Compound; Symmetry; Case; Method; Remark; Net moment [μB per atom]
MnPt5Ni6; P4/mmm; -2% biaxial strain in the (001) plane; PBEsol; -; 0.68
MnGeO3; R3c; at 2.5 GPa; PBEsol+U; not the ground state; 1.00